Simulation summary

Q: What does MACE-MPA-0 (machine-learned potential) give for Cd(Bi) (site 2 of 2) in MgBi2TiS6 in R3 (substituted fraction x = 1/6)?
A: The substitutional energy is 0.15 eV.

Q: What does DFT (LDA) give for Sb(Bi) in bismuth selenoiodide in Pnma (substituted fraction x = 1/8) (remark: doubtful: it includes the strain energy of another functional's geometry)?
A: The substitutional energy is 0.27 eV.

Q: What does DFT-PBEsol give for Sb substituting for Se in Hg4Te3Se in P-43m (1 in 4) (remark: doubtful)?
A: The substitutional energy is 0.74 eV.

Task: estimate the DFT-PBEsol result for Sb(Si) in magnesium orthosilicate in Fd-3m (substituted fraction x = 1/4) (remark: doubtful).
Answer: substitutional energy 5.64 eV

Task: estimate the DFT (LDA) result for Bi(Ge) (next to 3 Ge and 1 Si) in SiGe in P2_1/m (biaxial ε∥ = +2% in (001) ({110} in cubic indices), 1/16 substitution) (remark: doubtful: it includes the strain energy of another functional's geometry).
Answer: substitutional energy 1.21 eV

Task: estimate the DFT-r2SCAN result for Y(Hf) (site 1 of 2) in Hf2Si3C5 in P3m1 (substituted fraction x = 1/8).
Answer: substitutional energy 2.52 eV

Task: estimate the optB88-vdW result for Hf substituting for Zr in ZrMo2 in I41/amd (under -0.8% of biaxial strain in the (001) plane, 1 in 8) (remark: doubtful: it includes the strain energy of another functional's geometry).
Answer: substitutional energy -0.08 eV

Q: What does r2SCAN+D3(BJ) give for Ge substituting for Sb in Al3PAsSb in Cm (1 in 6) (remark: doubtful: it includes the strain energy of another functional's geometry)?
A: The substitutional energy is 0.83 eV.

Q: What does DFT-PBE give for Sn-site vanadium in stannite-type CZTSe (substituted fraction x = 1/4)?
A: The substitutional energy is -0.20 eV.

Q: What does optB88-vdW give for Cl(Se) in Hf2SeTe3 in P3m1 (substituted fraction x = 1/4) (remark: doubtful: it includes the strain energy of another functional's geometry)?
A: The substitutional energy is -0.62 eV.

Q: What does DFT-r2SCAN give for S(N) in silver nitrite in Imm2 (substituted fraction x = 1/8) (remark: doubtful: it includes the strain energy of another functional's geometry)?
A: The substitutional energy is -1.69 eV.

Task: estimate the rVV10 result for Se(S) (site 1 of 4) in WMo3S8 in P-6m2 (substituted fraction x = 1/24).
Answer: substitutional energy 0.67 eV

Task: estimate the optB86b-vdW result for As substituting for Si in HfCoNiSi2 in I-4m2 (1 in 10) (remark: doubtful: it includes the strain energy of another functional's geometry).
Answer: substitutional energy 0.69 eV

Q: What does DFT-PBEsol give for Bi(S) (site 2 of 2) in Zn3SSeTe in P3m1 (substituted fraction x = 1/6)?
A: The substitutional energy is 2.92 eV.

Q: What does DFT-r2SCAN give for Cl(Se) in SnSSe in P3m1 ((0001)-oriented, in-plane biaxial strain of -1.2%, 1 of 9 sites doped) (remark: doubtful: it includes the strain energy of another functional's geometry)?
A: The substitutional energy is -0.74 eV.

Q: What does DFT-PBEsol give for Ti-site vanadium in cubic perovskite strontium titanate (substituted fraction x = 1/8) (remark: doubtful)?
A: The substitutional energy is 2.20 eV.

Q: What does MACE-MPA-0 (machine-learned potential) give for Hg substituting for Ag (site 1 of 4) in Ag2BiO3 in Pc (1 in 8)?
A: The substitutional energy is -0.35 eV.

Q: What does PET-OMAD-S (machine-learned potential) give for C(Ge) (site 2 of 4) in GeSi3 in R3m (substituted fraction x = 1/12)?
A: The substitutional energy is 1.01 eV.

Task: estimate the DFT (LDA) result for S substituting for N (next to 6 Sc) in Sc2InN3 in P-3m1 (1 in 12) (remark: doubtful: it includes the strain energy of another functional's geometry).
Answer: substitutional energy 1.56 eV

Q: What does DFT-PBEsol give for B(Ge) in Si4GeC3 in P-43m (substituted fraction x = 1/4)?
A: The substitutional energy is -1.88 eV.

Q: What does DFT (LDA) give for Y(Hf) in C15 HfW2 (substituted fraction x = 1/8) (remark: doubtful: it includes the strain energy of another functional's geometry)?
A: The substitutional energy is 1.07 eV.

Task: estimate the DFT-PBEsol result for In substituting for Ge in alpha-GeTe in R3m (under -1.5% of biaxial strain in the (0001) plane, 1 in 16) (remark: doubtful).
Answer: substitutional energy -0.13 eV

Q: What does DFT-PBEsol give for C(N) (next to 3 Ti and 3 Zr) in HfZrTiN3 in P3m1 (substituted fraction x = 1/12)?
A: The substitutional energy is 1.76 eV.

Task: estimate the PET-OMAD-S+D3(BJ) (machine-learned potential) result for Pb(In) in indium arsenide (substituted fraction x = 1/16).
Answer: substitutional energy 1.06 eV

Q: What does r2SCAN+rVV10 give for Sc(Ti) in a sheet of Ti3SnS8 (substituted fraction x = 1/9) (remark: doubtful: it includes the strain energy of another functional's geometry)?
A: The substitutional energy is -0.37 eV.

Task: estimate the DFT-r2SCAN result for Al substituting for Zn in Mg5Zn2O7 in C2/m (1 in 6).
Answer: substitutional energy -0.75 eV

Task: estimate the PBE+D3(BJ) result for As substituting for Se (site 3 of 4) in HfZr2S2Se4 in P3m1 (1 in 16).
Answer: substitutional energy 2.08 eV

Task: estimate the DFT-PBE result for In substituting for Sn in SnSe2O6 in Pa-3 (1 in 4).
Answer: substitutional energy 1.87 eV

Q: What does DFT-PBEsol give for Ge(In) in InAlAs2 in R3m (biaxial ε∥ = -1.2% in (0001) ({111} in cubic indices), 1/7 substitution) (remark: doubtful: it includes the strain energy of another functional's geometry)?
A: The substitutional energy is 0.99 eV.

Q: What does DFT-r2SCAN give for Sb(Sn) (next to 4 Ge) in Sn2SiGe3 in P3m1 (substituted fraction x = 1/8) (remark: doubtful: it includes the strain energy of another functional's geometry)?
A: The substitutional energy is 0.63 eV.

Q: What does PET-OMat-S (machine-learned potential) give for Cd(Tl) in TlIn in R-3m (substituted fraction x = 1/16)?
A: The substitutional energy is 0.01 eV.

Task: estimate the r2SCAN+rVV10 result for Sn(Al) (site 2 of 2) in InGaAl2O6 in R3 (substituted fraction x = 1/8) (remark: doubtful: it includes the strain energy of another functional's geometry).
Answer: substitutional energy 6.38 eV